Formula	Symmetry	System	Functional	Remark	Result
V2MnCoSb2	R3m	(11-20) surface, 8.3 Å film	GGA-PBE	doubtful	mean distance to the closest neighbouring atom 2.348 Å; film thickness measured between the outermost atomic centers 6.834 Å; smallest interatomic separation 2.194 Å
PtCoO$_2$ delafossite (11$\bar{2}$0) surface	-	8.6 Å thick film	GGA-PBE	-	mean distance to the closest neighbouring atom 1.913 Å; film thickness measured between the outermost atomic centers 7.107 Å; smallest interatomic separation 1.861 Å
MnCoB$_4$ (110) surface	No. 25	4.7 Å thick film	GGA-PBEsol	-	mean distance to the closest neighbouring atom 1.768 Å; film thickness measured between the outermost atomic centers 3.029 Å; smallest interatomic separation 1.655 Å
Sc$_3$InAlN$_5$ (110) surface	No. 107	8.8 Å thick film	DFT-LDA	-	mean distance to the closest neighbouring atom 2.096 Å; film thickness measured between the outermost atomic centers 6.886 Å; smallest interatomic separation 1.961 Å
NbMoN2	P-6m2	(11-20) surface, 5.9 Å film	GGA-PBE	-	mean distance to the closest neighbouring atom 2.076 Å; film thickness measured between the outermost atomic centers 4.392 Å; smallest interatomic separation 2.029 Å
ZnGeN$_2$ (11$\bar{2}$0) surface	No. 156	9.5 Å thick film	GGA-PBEsol	-	mean distance to the closest neighbouring atom 1.850 Å; film thickness measured between the outermost atomic centers 8.412 Å; smallest interatomic separation 1.738 Å
PdTaNbS$_6$	No. 8	isolated sheet, 1L	PBE+D3(BJ)	-	mean distance to the closest neighbouring atom 2.404 Å; separation of the outermost nuclei along the surface normal 3.684 Å; cell parameter a 3.242 Å; b-axis lattice constant 18.07 Å
SrPbF$_4$ (11$\bar{2}$0) surface	No. 166	8.4 Å thick film	GGA-PBE	-	mean distance to the closest neighbouring atom 2.406 Å; film thickness measured between the outermost atomic centers 6.223 Å; smallest interatomic separation 2.342 Å
hexagonal WO$_3$ (11$\bar{2}$0) surface	No. 191	8.6 Å thick film	GGA-PBEsol	-	mean distance to the closest neighbouring atom 1.910 Å; film thickness measured between the outermost atomic centers 6.902 Å; smallest interatomic separation 1.845 Å
InTe-II (001) surface	-	12.6 Å thick film	GGA-PBE	-	mean distance to the closest neighbouring atom 3.079 Å; film thickness measured between the outermost atomic centers 10.05 Å; smallest interatomic separation 3.043 Å
IrCu5	C2/m	(100) surface, 6.3 Å film	GGA-PBEsol	-	mean distance to the closest neighbouring atom 2.530 Å; film thickness measured between the outermost atomic centers 4.210 Å; smallest interatomic separation 2.516 Å
alpha-quartz SiO$_2$ (0001) surface	-	5.5 Å thick film	r²SCAN	-	mean distance to the closest neighbouring atom 1.567 Å; film thickness measured between the outermost atomic centers 4.508 Å; smallest interatomic separation 1.514 Å
Al2CTe	R3m	(11-20) surface, 7.2 Å film	GGA-PBEsol	-	mean distance to the closest neighbouring atom 2.092 Å; film thickness measured between the outermost atomic centers 6.570 Å; smallest interatomic separation 1.860 Å
LiNbS$_3$ (11$\bar{2}$0) surface	No. 161	9.5 Å thick film	GGA-PBE	-	mean distance to the closest neighbouring atom 2.313 Å; film thickness measured between the outermost atomic centers 10.03 Å; smallest interatomic separation 2.164 Å
SnCO4	I-4	(100) surface, 7.3 Å film	GGA-PBE	-	mean distance to the closest neighbouring atom 1.502 Å; film thickness measured between the outermost atomic centers 5.452 Å; smallest interatomic separation 1.341 Å
Te-I (0001) surface	-	4.0 Å thick film	GGA-PBEsol	doubtful	mean distance to the closest neighbouring atom 2.588 Å; smallest interatomic separation 2.588 Å
rock-salt SrTe (110) surface	-	11.9 Å thick film	r²SCAN	-	mean distance to the closest neighbouring atom 3.285 Å; film thickness measured between the outermost atomic centers 9.584 Å; smallest interatomic separation 3.221 Å
NbTa (100) surface	No. 65	8.2 Å thick film	GGA-PBEsol	-	mean distance to the closest neighbouring atom 2.739 Å; film thickness measured between the outermost atomic centers 6.205 Å; smallest interatomic separation 2.700 Å
L10 NiCu (110) surface	-	14.0 Å thick film	GGA-PBEsol	-	mean distance to the closest neighbouring atom 2.447 Å; film thickness measured between the outermost atomic centers 12.22 Å; smallest interatomic separation 2.406 Å
Zn$_2$PI	No. 160	isolated sheet, N = 2 layers	PBE+D3(BJ)	-	mean distance to the closest neighbouring atom 2.406 Å; separation of the outermost nuclei along the surface normal 10.93 Å; mean interlayer distance 7.113 Å
PbSnTe$_2$ (110) surface	No. 123	12.7 Å thick film	r²SCAN	-	mean distance to the closest neighbouring atom 2.996 Å; film thickness measured between the outermost atomic centers 9.890 Å; smallest interatomic separation 2.929 Å
monoclinic NiCdSb4	P21/c	(001) surface plane, slab thickness = 6.6 Å	GGA-PBE	-	mean distance to the closest neighbouring atom 2.592 Å; film thickness measured between the outermost atomic centers 4.869 Å; smallest interatomic separation 2.545 Å
InGaS3	R3c	(11-20) surface, 12.7 Å film	GGA-PBEsol	-	mean distance to the closest neighbouring atom 2.310 Å; film thickness measured between the outermost atomic centers 13.11 Å; smallest interatomic separation 2.232 Å
Cd$_2$AsCl (11$\bar{2}$0) surface	No. 160	6.6 Å thick film	GGA-PBEsol	-	mean distance to the closest neighbouring atom 2.527 Å; film thickness measured between the outermost atomic centers 5.087 Å; smallest interatomic separation 2.479 Å